A neutral Ca monovacancy (V_Ca) (next to 1 Ca, 3 La and 12 Zn) in Ca₃LaZn₈ (P3, No. 143) (36-atom cell) was studied in DFT-r2SCAN, where its mean density of states in a window of roughly ±0.4 eV centred on EF equals 0.466 states/eV per atom.
Within DFT-HSE06, a neutral La monovacancy (V_La) in La₂PtPd₅ (Pbam, No. 55) (32-atom cell) is found to have a mean density of states in a window of roughly ±0.4 eV centred on EF of 0.279 states/eV per atom.
Within r2SCAN+SOC, As substituting for Si in SrPt2CuSi2 (P-3m1) (1 in 8) is found to have a mean density of states in a window of roughly ±0.4 eV centred on EF of 0.343 states/eV per atom.
A Ca substitutional on Hf (Ca_Hf) (14-fold site) in Hf₃AlN (Cmcm, No. 63) (5.56% Ca) was studied in LAK, where its mean density of states in a window of roughly ±0.4 eV centred on EF equals 0.445 states/eV per atom.
A Cd substitutional on Ga (Cd_Ga) in Ca₂InGaN₂ (P4mm, No. 99) (1 in 4) was studied in DFT-r2SCAN (remark: doubtful), where its mean density of states in a window of roughly ±0.4 eV centred on EF equals 0.170 states/eV per atom.
Within DFT-PBEsol, neptunium monophosphide (Pm3̄m, No. 221) is found to have a mean density of states in a window of roughly ±0.4 eV centred on EF of 2.232 states/eV per atom, a spin polarization near EF of 85.83 %, a Voigt–Reuss–Hill shear modulus of 28.27 GPa, an isotropic Young's modulus in the Voigt–Reuss–Hill (VRH) scheme of 78.45 GPa, an elastic stiffness coefficient c11 of 176.2 GPa and an elastic stiffness coefficient c12 of 85.79 GPa.
Within DFT-r2SCAN, YAgAl (P31m, No. 157) is found to have a mean density of states in a window of roughly ±0.4 eV centred on EF of 0.535 states/eV per atom.
Within HSE12s, Al substituting for Si (next to 2 Nb, 9 Si and 3 W) in Nb2WSi6 (C222) (4.17% Al) is found to have a mean density of states in a window of roughly ±0.4 eV centred on EF of 0.242 states/eV per atom.
A neutral Fe monovacancy (V_Fe) in FeCo₃B₄ (Pm, No. 6) (32-atom cell) was studied in DFT-r2SCAN, where its mean density of states in a window of roughly ±0.4 eV centred on EF equals 0.416 states/eV per atom, its spin polarization near EF equals -12.66 %, its M_tot per cell equals 2.041 Bohr magnetons and its maximum site-projected spin moment equals 1.746 Bohr magnetons.
CaCu6Sb4 (P3) was studied in DFT (LDA), where its mean density of states in a window of roughly ±0.4 eV centred on EF equals 0.373 states/eV per atom.
anti-Th3P4-type Y₄Sb₃ was studied in OFR2, where its mean density of states in a window of roughly ±0.4 eV centred on EF equals 0.916 states/eV per atom.
A Co substitutional on Fe (Co_Fe) in Sc₂Fe₃Ir (R3̄m, No. 166) (1 in 12) was studied in DFT-HSE06, where its mean density of states in a window of roughly ±0.4 eV centred on EF equals 0.289 states/eV per atom, its spin polarization near EF equals -12.47 %, its M_tot per cell equals 27.19 Bohr magnetons and its maximum site-projected spin moment equals 3.000 Bohr magnetons.
Cr₃GaC₂ (P6₃/mmc, No. 194) was studied in BEEF-vdW, where its mean density of states in a window of roughly ±0.4 eV centred on EF equals 0.844 states/eV per atom, its spin polarization near EF equals 33.99 % and its maximum site-projected spin moment equals 1.462 Bohr magnetons.
Within DFT-r2SCAN, a neutral B monovacancy (V_B) in Ta₂NbB₆ (P3̄1m, No. 162) (27-atom cell) is found to have a mean density of states in a window of roughly ±0.4 eV centred on EF of 0.258 states/eV per atom.
Ca₂Pt₄AgGa₃ (P4̄m2, No. 115) was studied in r2SCAN+SOC, where its mean density of states in a window of roughly ±0.4 eV centred on EF equals 0.351 states/eV per atom.
A vanadium substitutional on Sn in IrSn (P3̄m1, No. 164) (1 in 18) was studied in r2SCAN+SOC, where its mean density of states in a window of roughly ±0.4 eV centred on EF equals 0.446 states/eV per atom.
Within DFT-HSE06, an Er substitutional on Sn in Sn1 Ti2 (P6₃/mmc) (doped with 16.7% erbium) (remark: doubtful: the cells may be in different spin or electronic states, so their differences needn't come from the stated change) is found to have a mean density of states in a window of roughly ±0.4 eV centred on EF of 0.480 states/eV per atom.
Within DFT-PBEsol, a Te substitutional on P (Te_P) (site 1 of 3) in Ca₂Ir₃RhP₄ (C222, No. 21) (1 in 12) is found to have a mean density of states in a window of roughly ±0.4 eV centred on EF of 0.480 states/eV per atom.
Within r2SCAN+SOC, a neutral W monovacancy (V_W) (site 6 of 6) in ZrTaW₁₄ (Cmmm, No. 65) (32-atom cell) is found to have a mean density of states in a window of roughly ±0.4 eV centred on EF of 0.463 states/eV per atom.
Within DFT-r2SCAN, LaPdNi4 (Cmmm) is found to have a mean density of states in a window of roughly ±0.4 eV centred on EF of 0.888 states/eV per atom, a spin polarization near EF of -57.61 % and a maximum site-projected spin moment of 0.559 Bohr magnetons.
A neutral Cr monovacancy (V_Cr) in Sr₃Cr₂O₈ (R3̄m, No. 166) (26-atom cell) was studied in DFT-r2SCAN, where its mean density of states in a window of roughly ±0.4 eV centred on EF equals 0.354 states/eV per atom, its spin polarization near EF equals 67.42 %, its M_tot per cell equals 5.954 Bohr magnetons and its maximum site-projected spin moment equals 0.994 Bohr magnetons.
Within DFT-HSE06, a Ga substitutional on Al (Ga_Al) in Pt₇Al (Fm3̄m, No. 225) (1 in 4) is found to have a mean density of states in a window of roughly ±0.4 eV centred on EF of 0.763 states/eV per atom.
A neutral Si-on-Pt antisite (site 4 of 4) in TiPt4Pd3Si8 (Pm) (32-atom cell) was studied in DFT-HSE06, where its mean density of states in a window of roughly ±0.4 eV centred on EF equals 0.273 states/eV per atom.
Ti₃Pd₂PtIn₃ (P6̄2m, No. 189) was studied in BEEF-vdW, where its mean density of states in a window of roughly ±0.4 eV centred on EF equals 0.723 states/eV per atom, its spin polarization near EF equals 12.06 % and its maximum site-projected spin moment equals 0.464 Bohr magnetons.